Task: estimate the DFT (PBEsol) result for PbZnTe2 in P3m1.
Answer: mean atomic volume 35 Å^3/atom

Q: What does HSE06@PBE give for hafnium silicate (HfSiO4) in P-3m1 (lattice parameters set to GeSiO4 values)?
A: The calculated lowest direct bandgap is 5.376 eV.

Task: estimate the optB88-vdW result for Ta2NbGe6 in C222.
Answer: calculated band gap 0.0 eV

Q: What does DFT (PBEsol) give for ZrO2 in P42/nmc?
A: The effective mass of electrons is 0.76 mₑ.